First-principles data

ilmenite-type MgGeO3 [R-3], -0.5% uniaxial strain along [1-100] by HSE (remark: doubtful) → reciprocal of the direction-averaged inverse hole effective mass 1.546 m₀
HfZr2S5Te [P1], +1% (001) biaxial strain by optPBE-vdW → reciprocal of the direction-averaged inverse hole effective mass 0.384 m₀
NaMoGa2F6 [Fm-3m] by MS1 (remark: doubtful) → reciprocal of the direction-averaged inverse hole effective mass 7.297 m₀
Ge2N2O [Cmc21] by mBJ (remark: doubtful) → reciprocal of the direction-averaged inverse hole effective mass 1.769 m₀